At the HSE06-D3(BJ)//r2SCAN+rVV10 level, the reaction Cl* + H* → HCl(g) (recombinative desorption) at neighbouring atoms of two dimers in one row (Si-Cl and Si-H) on Si0.25Ge0.75(001)-(2×1):H, with the reaction site excluded from the H coverage (2.51 nm² slab cell) (remark: not checked against measurements; one random arrangement of the alloy) shows a reaction energy (to the separated products) of 3.19 eV, a reaction energy (to the adsorbed products, before desorption) of 2.93 eV and a desorption energy of the gaseous product of 0.25 eV.